1. TiSi2 (Fddd, orthorhombic), nickel diffusion by exchange with a vacancy, replacing silicon, with a silicon-site vacancy as its partner, axes labelled in order of increasing length a, b, c: RPBE on r2SCAN geometries (remark: not checked against measurements) solute-vacancy binding energy (positive if they attract) 0.41 eV